formula  space group  system  lab value  theory  remark  CBM depth below vacuum [eV]
Y2ScNbO7  Cm  (010) surface, 9.6 Å film  -  GGA-PBE  -  1.88
(100)-oriented B1 O4 Sb1 surface  I-4  4.8 Å thick film  -  rSCAN  -  2.74
(010)-oriented Mg1 O2 Zn1 surface  Pmc2_1  5.6 Å thick film  -  GGA-PBEsol  -  3.40
Hf1 O2  -  (001)-oriented film, thickness of about 10 Å, with substitution of the outermost O by S  -  r²SCAN  -  4.19
MgCdCl4  C2/m  sheet, 2 layers  -  WC  -  3.88
BaMgC2O6  R-3m  (11-20) surface, 10.1 Å film  -  r²SCAN  -  2.43
KInTe2  I4/mcm  (101) surface, 11.3 Å film  -  SCAN  -  3.50
(100)-oriented alpha-WO3 surface  P4/ncc  7.9 Å thick film  WO3 (P21/c): electron affinity 6.4 eV  r²SCAN  -  6.46
(11-20)-oriented C1 Cd1 S1 Si1 surface  P3m1  10.0 Å thick film  -  AM05  -  3.73
Bi3 Br4 O4 Sb1  -  ultrathin sheet  -  r²SCAN  doubtful  4.65
(100)-oriented Ge1 O4 Si1 surface  Pmn2_1  4.1 Å thick film  -  GGA-PBEsol  -  6.68
(10-10)-oriented wurtzite ZnTe surface  P6_3mc  3.8 Å thick film  ZnTe (cubic, F-43m): electron affinity 3.5 eV  PBE0@PBE  -  2.70